Simulation summary

* Co4Pd4Si3Ge [I4mm, tetragonal]: HSE06 hybrid DFT (remark: doubtful: a missing or small moment may come from starting with too little spin, or none) E_f -0.36 eV/atom
* Zr3HfSn4S12 [Pm, monoclinic]: MACE-MPA-0 (machine-learned potential) E_f -1.12 eV/atom
* SnAg2S2Te [Imm2, orthorhombic]: HSE06 hybrid DFT E_f -0.29 eV/atom
* NbOI2 [C2/m, monoclinic]: r²SCAN+D3(BJ) E_f -1.65 eV/atom
* Pb7S2Se2Te3 [C2/m, monoclinic]: PET-OMat-S (machine-learned potential) E_f -0.48 eV/atom
* palmierite-type Nb2Ba3O8 [R-3m, rhombohedral]: MS2 E_f -2.96 eV/atom
* Pd3Pt3Ge8 [Pm], Pm order with 50% unlike pairs: PET-OMat-S (machine-learned potential) E_f -0.35 eV/atom
* SnRh2Cr [I4/mmm, tetragonal]: MACE-MPA-0 (machine-learned potential) E_f -0.31 eV/atom
* Sn2CdO2Br2 [C2/m, monoclinic]: rev-vdW-DF2 E_f -1.28 eV/atom
* Pd3Pt4Fe [I4/mmm, tetragonal]: revTPSS E_f -0.12 eV/atom
* AlPtCoMn [F-43m, cubic]: vdW-DF2 (remark: doubtful: it includes the strain energy of another functional's geometry) E_f -0.50 eV/atom
* Ru2YGeC [Cmcm, orthorhombic]: DFT (PBEsol) E_f -0.51 eV/atom
* La3Cu2O7 [I4/mmm]: HSE06 hybrid DFT (remark: doubtful: it includes the strain energy of another functional's geometry) E_f -2.29 eV/atom
* CoAg2Sr2O2Se2 [I4/mmm, tetragonal]: HSE06 hybrid DFT E_f -1.53 eV/atom
* Mn4TaTi3 [Fmmm, orthorhombic]: HSE06 hybrid DFT (remark: doubtful: it includes the strain energy of another functional's geometry) E_f 0.54 eV/atom
* AsSb [Fm-3m, cubic]: rev-vdW-DF2 E_f 0.04 eV/atom
* TiMoSi2C4 [P3m1]: DFT (PBEsol) E_f 0.12 eV/atom
* Mo6SnPb [P4/mmm]: HSE06 hybrid DFT E_f 0.48 eV/atom
* Ga3InSb2As2 [P3m1, trigonal]: HSE06 hybrid DFT (remark: doubtful: it includes the strain energy of another functional's geometry) E_f -0.26 eV/atom
* Co5Ni2RhRu2 [R-3m, rhombohedral]: r²SCAN-L (remark: doubtful: it includes the strain energy of another functional's geometry) E_f 0.19 eV/atom
* LaRb2SbTe3S [Pm, monoclinic]: r²SCAN+D3(BJ)+SOC E_f -1.26 eV/atom
* In6P3AsSb2 [P3m1]: DFT (PBEsol) E_f -0.11 eV/atom
* Ti6GeSb [Pm-3, cubic]: r2SCAN meta-GGA E_f -0.43 eV/atom
* Hf3Se4Te2 [C2/m, monoclinic]: PET-OMAD-S (machine-learned potential) (remark: doubtful: it includes the strain energy of another functional's geometry) E_f -1.15 eV/atom
* AgFr2Br6 [Fm-3m, cubic]: mBEEF (remark: doubtful: it includes the strain energy of another functional's geometry) E_f -1.02 eV/atom
* Nb2W2C3 [C2/m, monoclinic]: GAM (remark: doubtful: it includes the strain energy of another functional's geometry) E_f 0.21 eV/atom
* Rh2SrSiGe [I4mm, tetragonal]: HSE06 hybrid DFT E_f -1.00 eV/atom
* InMoTiC [P6_3mc, hexagonal]: PET-OMat-S (machine-learned potential) E_f -0.43 eV/atom
* PbCoIrO6 [P-31c, trigonal]: DFT (PBEsol) E_f -0.96 eV/atom
* PbMg2ZnSe4 [Pm]: SevenNet-l3i5 (machine-learned potential) E_f -0.87 eV/atom
* RuIrScB2 [I-4m2, tetragonal]: DFT (PBEsol) E_f -0.61 eV/atom
* NiAg2Sn4 [C2/m]: optB88-vdW (remark: doubtful: it includes the strain energy of another functional's geometry) E_f -0.04 eV/atom